[DFT-r2SCAN] Sc8As3PTe4 (space group R-3m, no. 166): enthalpy of formation = -1.53 eV/atom
[DFT-r2SCAN] LiAgPtF6 (space group P-31c): enthalpy of formation = -1.89 eV/atom
[r2SCAN+rVV10] Tl2ReBr6 (space group P-1, no. 2): enthalpy of formation = -0.70 eV/atom
[r2SCAN+rVV10] Pb2ThCl8 (space group Cm, no. 8): enthalpy of formation = -1.94 eV/atom
[DFT-r2SCAN] SrNi2Ge2 (space group I4/mmm): enthalpy of formation = -0.52 eV/atom
[DFT-r2SCAN] Sr2Pt3Ga5 (space group Ibam, no. 72): enthalpy of formation = -0.86 eV/atom
[DFT-r2SCAN] BaZnGa3 (space group I4mm, no. 107): enthalpy of formation = -0.45 eV/atom
[DFT-r2SCAN] Zr3Bi (space group I-4, no. 82): enthalpy of formation = -0.32 eV/atom
[r2SCAN+U] Mn3Cr2Ti(PO4)6 (space group P1): enthalpy of formation = -2.42 eV/atom
[r2SCAN+rVV10] Sc7PBr12 (space group R-3): enthalpy of formation = -1.83 eV/atom
[r2SCAN+rVV10] Na3CeCl7 (space group Cm, no. 8): enthalpy of formation = -2.17 eV/atom
[DFT-r2SCAN] LiFePuO6 (space group P42nm): enthalpy of formation = -1.98 eV/atom
[DFT-r2SCAN] Sr4CuAgN2 (space group Amm2, no. 38): enthalpy of formation = -0.44 eV/atom
[DFT-r2SCAN] SrPdAg4 (space group P-6m2, no. 187): enthalpy of formation = -0.27 eV/atom
[DFT-r2SCAN] Tm2(CO3)3 (space group I213): enthalpy of formation = -2.45 eV/atom
[DFT-r2SCAN] Hf2Ru5AlB2 (space group P4/mbm, no. 127): enthalpy of formation = -0.75 eV/atom